Computed values

| crystal | case | method | remark | result |
|---|---|---|---|---|
| amorphous InGaZnO4 | Zn atom (bonded to 4 O and 1 H; to 4 O without the defect; 1.72 Å from the defect) at an O vacancy holding two H (charge 0; as two H on metals; the missing O was bonded to 1 Ga and 3 Zn; nearest metals Zn at 1.7 Å, Zn at 1.9 Å, Zn at 2.5 Å, Ga at 3.1 Å and In at 3.4 Å) | LAK on r2SCAN geometries | such values missed their lab check; a learned potential made the glass | ⁶⁷Zn quadrupolar coupling constant C_Q 22.4 MHz |
| amorphous In-Zn oxide (In:Zn = 1:3) | Zn atom (neighbours O at 1.86, 1.92 and 2.01 Å; nearest metal Zn at 2.91 Å; 2.82 Å from the defect) at interstitial H (charge +1; as a hydroxyl; nearest metals Zn at 2.3 Å, In at 2.7 Å, Zn at 2.7 Å, Zn at 2.8 Å and In at 2.8 Å) | DFT-r2SCAN | such values missed their lab check; a learned potential made the glass | ⁶⁷Zn quadrupolar coupling constant C_Q 41.9 MHz; quadrupolar asymmetry parameter η_Q 0.46 |